Calculated properties

[vdW-DF-C09] Li3Sb in Fm-3m: bulk modulus = 35 GPa